First-principles data

According to MS1, Ba2MgS2BrCl (I4mm, #107) has a directionally averaged hole effective mass (harmonic mean) of 0.842 m_0 and a formation energy referenced to the I4/mmm phases of Ba2MgS2Br2 and Ba2MgS2Cl2 of 1.055 meV atom⁻¹.
At the ωB97X level, KHg2InSe4 (I222) shows a calculated min. direct gap of 6.327 eV.